Relaxed structures from a DFT study of a Si vacancy near the interface of Al2O3 on Si(001)

They can include metastable forms and reference structures, such as a clean host or a free molecule. Learned potentials proposed many of the starting structures, and made any amorphous part.

A periodic cell (Al108H8O186Si207, charge -2), relaxed in HSE06:
509
Lattice="10.8885 10.8885 0 -10.8885 10.8885 0 0.0498 0.3116 31.9149" pbc="T T T"
O -1.144 1.721 -0.002
O 1.44 4.261 0.055
O -6.741 7.362 0.147
O 4.115 7.068 0.164
Si -2.942 9.137 0.386
Si 0.237 5.327 0.514
Si -5.694 6.156 0.53
Si 6.038 10.435 0.526
Si -2.512 2.629 0.566
Si 5.152 5.869 0.574
Si -0.053 11.473 0.634
Si 2.662 14.226 0.634
Si 0.235 16.261 0.55
Si -0.21 0.478 0.713
Si 2.545 3.217 0.73
Si 3.103 8.242 0.689
Si 7.757 8.778 0.694
Si -7.675 8.561 0.756
Si -3.997 7.333 1.704
Si 1.384 7.017 1.78
Si -1.3 9.874 1.848
Si 6.879 12.272 1.847
Si -1.327 14.954 1.762
Si 1.498 18.003 1.777
Si -1.345 4.257 1.876
Si 6.869 6.943 1.862
Si 9.494 9.743 1.934
Si -4.692 11.799 1.889
Si 1.533 12.577 1.933
Si 4.162 15.42 1.948
Si 1.405 1.598 2
Si 4.074 4.365 2.029
Si 4.33 9.693 2.001
Si -6.429 10.03 2.162
Si -2.689 5.796 3.076
Si 0.057 8.423 3.142
Si 5.529 13.832 3.115
Si -2.531 16.47 3.125
Si -2.782 11.105 3.216
Si 2.909 11.144 3.208
Si -5.44 13.718 3.165
Si 0.056 19.238 3.189
Si -0.02 2.936 3.331
Si 2.688 5.725 3.316
Si 0.055 13.857 3.281
Si 2.718 16.639 3.312
Si 5.578 8.276 3.358
Si -5.314 8.397 3.377
Si -8.107 11.129 3.359
Si 8.204 11.084 3.374
Si -4.012 4.357 4.473
Si -1.302 7.061 4.534
Si 1.455 9.769 4.511
Si -3.987 15.126 4.463
Si -6.755 7.046 4.648
Si -9.506 9.718 4.601
Si -1.353 12.467 4.559
Si 4.204 12.513 4.59
Si 1.411 15.192 4.639
Si -1.326 17.893 4.573
Si -1.331 1.572 4.696
Si 1.371 4.314 4.654
Si 4.118 7.007 4.666
Si -3.964 9.73 4.716
Si 6.887 9.679 4.708
Si -6.78 12.515 4.689
Si -2.701 3.001 5.947
Si -5.38 5.64 5.93
Si 5.525 5.583 5.897
Si 0.045 11.09 5.885
Si -2.677 13.827 5.94
Si 0.053 0.192 5.993
Si 2.743 2.966 6.025
Si 0.019 5.698 5.963
Si 8.271 8.345 6.022
Si -8.119 8.399 5.988
Si -2.614 8.357 6.013
Si 2.769 8.417 5.956
Si -5.39 11.111 6
Si 5.516 11.116 5.979
Si 2.805 13.836 5.961
Si 0.049 16.56 5.967
Si -1.323 4.321 7.33
Si 4.159 4.302 7.324
Si -4.021 6.988 7.32
Si 1.417 7.042 7.318
Si 6.859 6.962 7.303
Si -6.758 9.744 7.35
Si -1.248 9.74 7.321
Si 4.131 9.753 7.327
Si 1.407 12.446 7.277
Si -4.015 12.472 7.34
Si 6.87 12.489 7.333
Si -1.314 15.183 7.311
Si 4.165 15.178 7.316
Si 1.42 17.906 7.337
Si 1.402 1.558 7.356
Si 9.603 9.732 7.364
Si 0.027 2.927 8.691
Si -2.673 5.652 8.711
Si 2.797 5.666 8.669
Si -5.387 8.358 8.683
Si 0.075 8.389 8.7
Si 5.501 8.356 8.659
Si -8.124 11.083 8.713
Si -2.633 11.089 8.675
Si 2.75 11.09 8.677
Si 8.242 11.11 8.692
Si -5.393 13.826 8.69
Si 0.047 13.799 8.661
Si 5.496 13.831 8.694
Si -2.666 16.524 8.691
Si 2.799 16.53 8.676
Si 0.073 19.266 8.707
Si 1.424 4.288 10.013
Si -1.303 7.038 10.038
Si -3.996 9.715 10.025
Si 6.878 9.717 10.019
Si -6.749 12.449 10.029
Si 4.125 12.449 10.013
Si 1.42 15.159 10.011
Si -1.308 17.912 10.034
Si -1.309 1.564 10.094
Si -4.023 4.278 10.065
Si -6.733 6.987 10.061
Si 4.155 7.003 10.055
Si -9.478 9.722 10.092
Si 1.417 9.731 10.081
Si -1.296 12.444 10.071
Si -4.022 15.167 10.054
Si 5.525 11.107 11.345
Si -2.702 2.907 11.444
Si 2.759 2.896 11.376
Si -5.342 5.652 11.439
Si 0.062 5.662 11.355
Si 5.55 5.657 11.426
Si -8.11 8.335 11.416
Si 2.78 8.347 11.413
Si -2.659 8.364 11.434
Si 8.226 8.364 11.422
Si -5.349 11.106 11.352
Si -2.695 13.79 11.426
Si 2.756 13.778 11.379
Si 0.059 16.539 11.352
Si 0.042 0.184 11.47
Si 0.045 11.073 11.465
Si -1.328 4.334 12.696
Si -6.684 9.723 12.662
Si 4.201 9.73 12.668
Si -6.708 15.108 12.682
Si 4.174 15.102 12.69
Si -1.331 15.216 12.694
Si 1.421 1.558 12.802
Si -3.968 6.999 12.846
Si 1.4 6.975 12.768
Si -1.347 9.723 12.842
Si 9.536 9.719 12.84
Si -4.043 12.413 12.821
Si 1.418 12.445 12.806
Si 6.834 12.41 12.822
Si -3.969 17.891 12.839
Si 1.395 17.854 12.769
Si -0.037 2.974 14.049
Si 2.836 5.552 13.996
Si 2.829 16.437 14.006
Si -5.351 8.449 14.097
Si 5.541 8.453 14.094
Si -8.012 11.025 14.05
Si 2.873 11.027 14.059
Si -0.041 13.862 14.053
Si -2.595 5.6 14.22
Si 0.008 8.309 14.156
Si -5.425 13.788 14.161
Si 5.46 13.785 14.168
Si -2.598 16.488 14.216
Si 0.001 19.191 14.155
Si -2.729 11.07 14.261
Si 8.155 11.068 14.26
Si 1.46 4.211 15.348
Si -6.721 6.989 15.258
Si 4.171 6.992 15.251
Si -9.424 9.688 15.345
Si 1.466 9.691 15.357
Si 1.451 15.1 15.36
Si -1.383 1.68 15.507
Si -4.03 4.216 15.53
Si -1.383 12.568 15.512
Si -4.033 15.107 15.53
Si -6.775 12.394 15.552
Si 4.111 12.395 15.56
Si -1.27 6.967 15.666
Si -4.106 9.713 15.699
Si 6.783 9.71 15.704
Si -1.276 17.852 15.674
Si 0.477 0.619 16.376
Si 0.474 11.509 16.387
Si 2.16 2.302 16.558
Si -5.174 5.922 16.638
Si 5.71 5.923 16.639
Si 2.693 8.146 16.614
Si 2.158 13.193 16.565
Si 2.684 19.036 16.614
Si 0.534 5.818 16.743
Si 0.526 16.706 16.763
Si -2.896 8.126 17.005
Si -2.926 13.623 17.05
Si -2.901 19.01 17.018
O 1.581 7.032 17.127
Si -5.285 11.338 17.085
Si 5.605 11.337 17.087
Si 7.967 13.621 17.05
O 1.574 17.923 17.13
O -4.021 6.941 17.254
O -4.031 17.828 17.27
O -3.918 12.283 17.506
O 6.976 12.279 17.506
H 0.169 0.321 17.805
H 4.934 5.368 17.765
O -7.309 8.713 17.816
O 3.604 8.7 17.812
H 0.16 11.214 17.814
H 4.952 16.254 17.773
O 2.153 2.352 18.222
O 0.453 5.045 18.184
O 2.157 13.251 18.227
O 0.445 15.946 18.213
O -2.355 8.763 18.375
O 8.528 8.754 18.392
O -2.585 3.33 18.485
O -2.59 14.228 18.481
O -5.691 11.265 18.718
O 5.207 11.263 18.722
Al 1.03 3.609 19.25
O -9.446 10.014 19.302
O 1.475 10.022 19.281
Al -9.299 11.719 19.28
Al 1.601 11.731 19.283
Al 1.031 14.505 19.263
Al -3.872 11.753 19.413
Al 7.025 11.757 19.414
Al -7.169 8.23 19.464
Al 3.727 8.239 19.467
O 2.464 4.64 19.637
O -5.474 7.567 19.628
O -2.117 11.471 19.608
O 8.779 11.466 19.611
O 0.33 2.025 19.697
O 5.418 7.569 19.662
O 0.33 12.92 19.691
O 2.461 15.531 19.654
Al 1.136 6.024 19.753
O -5.511 15.573 19.835
O 5.349 15.567 19.841
Al 1.138 16.914 19.791
O -2.999 5.571 19.875
Al -2.252 9.602 19.932
Al 8.636 9.601 19.947
O -2.98 16.465 19.892
O 2.231 7.45 19.983
O 2.227 18.343 20.009
Al -4.662 6.103 20.086
O -0.216 7.182 20.087
Al -4.64 16.999 20.103
O -0.214 18.071 20.133
Al -3.24 3.736 20.167
Al -3.24 14.629 20.165
Al 0.844 8.755 20.342
O -3.989 10.127 20.292
O 6.903 10.137 20.306
O -4.312 13.166 20.313
O 6.577 13.162 20.318
Al -6.457 11.081 20.406
Al 4.442 11.096 20.412
Al 0.836 19.648 20.387
O 0.203 4.663 20.535
O -8.007 11.915 20.493
O 2.896 11.937 20.49
Al -1.061 1.553 20.648
Al 3.881 4.396 20.598
Al -1.068 12.453 20.637
Al 3.868 15.282 20.631
O 0.217 15.547 20.576
Al -1.775 6.579 20.712
O -6.612 9.386 20.676
O 4.281 9.4 20.68
Al -1.776 17.477 20.745
O -0.729 9.591 20.798
O -0.745 20.479 20.84
Al -4.877 8.692 20.963
Al 6.014 8.71 20.976
O -2.825 8.062 21.078
O -2.827 18.957 21.105
O -1.818 3.084 21.175
O -1.829 13.975 21.174
O -6.772 13.877 21.628
O 4.125 13.881 21.668
O 6.126 6.543 21.844
O -4.798 6.56 21.821
O -5.648 11.581 21.904
O 5.237 11.588 21.926
O 3.412 5.461 22.029
O -0.296 11.772 22.042
Al -8.126 12.781 22.043
O -0.301 0.879 22.067
Al -0.441 4.38 22.14
O 1.37 9.146 22.098
Al 2.784 12.766 22.063
Al -5.046 13.348 22.073
Al 5.848 13.357 22.096
O -3.962 14.899 22.08
O 6.931 14.903 22.057
O 3.387 16.342 22.058
O -1.805 5.639 22.236
Al -0.442 15.282 22.176
O 1.347 20.048 22.15
O 1.492 3.121 22.32
O -1.81 16.532 22.268
O 1.509 13.987 22.379
Al -0.247 9.982 22.505
Al -0.285 20.869 22.556
O -4.696 9.098 22.727
O 6.213 9.099 22.74
Al 4.665 6.411 22.79
Al 4.643 17.306 22.797
Al -2.692 8.387 22.887
Al 8.175 8.391 22.923
Al -4.225 10.887 22.909
Al 6.664 10.894 22.931
O -3.531 12.515 22.915
O 7.373 12.515 22.905
Al -2.564 3.082 22.981
Al 2.167 4.61 22.98
O 0.716 5.569 23.032
Al -2.568 13.963 22.988
Al 2.171 15.483 23.048
Al -3.685 5.526 23.12
Al -3.668 16.411 23.143
O 0.716 16.451 23.093
O -0.903 8.247 23.169
O -2.543 10.164 23.213
O -0.919 19.135 23.214
O -6.939 7.915 23.273
O 3.99 7.918 23.254
O 8.34 10.164 23.287
O 2.125 11.72 23.289
O -8.763 11.79 23.332
Al 2.422 8.702 23.396
O -0.825 14.002 23.448
Al 0.392 1.745 23.54
O -0.82 3.126 23.451
Al 0.414 12.633 23.515
Al 2.397 19.605 23.452
Al 0.004 6.938 23.942
O -3.253 7.102 23.962
O -5.628 13.559 23.952
O 5.337 13.601 24.011
O -5.414 16.39 24.026
O 5.481 16.4 24.012
Al -0.009 17.826 23.997
O -3.255 17.99 24.011
O -0.131 10.736 24.22
O -2.935 4.303 24.31
Al -5.937 9.142 24.264
Al 4.966 9.135 24.299
O -2.925 15.187 24.341
O -0.167 21.662 24.272
O 2.967 4.056 24.421
O -5.158 10.776 24.493
O 5.735 10.781 24.508
O 3.002 14.929 24.468
O 1.466 7.773 24.561
O 1.436 18.694 24.632
O 3.188 9.696 24.693
O -7.689 9.776 24.657
Al -6.165 15.02 24.718
Al -1.749 10.414 24.798
Al 4.751 15.056 24.784
Al 9.104 10.437 24.884
Al -8.77 11.277 25.09
Al 2.123 11.259 25.057
Al -5.853 12.248 25.069
Al 5.074 12.269 25.099
O 1.011 2.002 25.312
O -0.638 6.087 25.342
O 1.018 12.865 25.286
O -0.656 17.006 25.403
Al -2.027 5.015 25.598
O -5.241 8.203 25.622
O -2.365 8.995 25.648
O 3.43 12.358 25.579
Al -2.021 15.909 25.639
Al -3.528 7.631 25.659
Al 7.372 7.62 25.714
O 5.681 8.24 25.672
O -7.472 12.414 25.695
O 8.514 9.008 25.751
Al 2.288 3.11 25.86
Al 2.298 13.952 25.897
O -2.319 11.455 26.096
Al 1.99 8.378 26.195
O 8.54 11.476 26.206
Al 1.899 19.202 26.301
O -3.181 6.043 26.44
O 1.432 10.147 26.429
O 1.85 4.875 26.537
O -9.484 10.129 26.456
O -5.038 12.856 26.518
O -6.423 15.165 26.49
O 1.786 15.73 26.515
O -3.187 16.912 26.503
O 5.833 12.847 26.606
O 4.51 15.247 26.553
O -1.031 4.168 26.812
O 3.459 7.379 26.793
O 3.371 18.191 26.828
Al 0.28 5.689 26.903
O -0.986 15.101 26.859
Al 0.278 16.516 26.992
Al 3.387 5.643 27.098
O 0.777 7.456 27.143
Al -3.525 12.217 27.061
Al 7.323 12.201 27.208
Al 3.26 16.432 27.184
Al -2.664 9.704 27.307
O 0.691 18.323 27.273
Al -5.808 7.996 27.367
Al 8.184 9.668 27.425
Al 5.172 8.057 27.466
O -3.629 8.234 27.622
O 2.862 13.648 27.616
O 7.199 8.193 27.693
O -8.22 13.732 27.721
Al -6.18 13.682 27.655
Al 4.707 13.725 27.736
Al 0.442 10.812 27.77
Al 0.361 21.66 27.77
O -0.962 9.688 27.905
Al -1.24 2.92 27.992
O -2.896 13.51 28
Al -1.178 13.804 27.984
O -0.998 20.522 28.027
O -3.872 10.837 28.075
Al -3.282 6.556 28.161
O -6.277 9.373 28.24
O 7.03 10.824 28.238
O 7.936 13.489 28.196
Al -3.352 17.355 28.246
O -0.306 1.454 28.345
O -5.245 6.518 28.283
O 5.625 6.458 28.318
Al -0.249 8.106 28.439
O 4.69 9.376 28.426
O -0.257 12.355 28.359
O -1.45 6.857 28.522
Al -0.323 18.919 28.613
O 0.519 5.181 28.668
O -6.525 12.167 28.68
O -1.602 17.731 28.705
O 0.48 16.171 28.836
Al 1.894 4.136 28.882
O 3.332 5.177 28.867
Al -5.479 10.688 28.949
O -9.144 10.894 28.943
O 1.855 10.964 28.9
O 4.441 12.234 28.892
Al -8.236 12.377 28.919
Al 2.687 12.503 28.928
O -5.282 14.534 28.951
O 5.594 14.666 29.012
O 3.254 16.125 29.017
Al 5.42 10.727 29.171
O -2.921 5.197 29.281
O -3.04 15.93 29.404
Al -3.58 14.214 29.52
Al 7.283 14.508 29.539
Al -5.856 16.145 29.456
Al 4.993 16.288 29.46
Al -1.072 5.383 29.599
O -0.988 3.479 29.666
O -1.066 14.359 29.659
Al -1.2 16.221 29.708
O 0.658 8.601 29.756
Al 1.761 15.42 29.758
O 1.635 2.642 29.903
O 1.637 13.616 29.91
O 0.572 19.446 29.944
Al -0.055 2.044 30.182
Al -0.048 12.94 30.229
Al 1.506 9.925 30.331
Al -9.513 9.944 30.419
O -5.182 10.812 30.653
O -3.591 12.913 30.692
O 5.77 10.882 30.87
O -0.582 6.005 31.138
H -2.326 8.741 31.109
O 0.525 11.228 31.051
O -10.544 11.311 31.062
O -5.395 16.317 31.094
O 5.509 16.592 31.055
H 8.259 8.755 31.225
O 7.543 14.087 31.175
O -0.606 16.932 31.186
O 2.757 9.527 31.398
O -8.235 9.801 31.514
Si -4.103 11.617 31.534
H 3.542 13.939 31.468
H -7.488 13.783 31.567
O 1.647 15.622 31.651
O -0.778 13.021 31.848
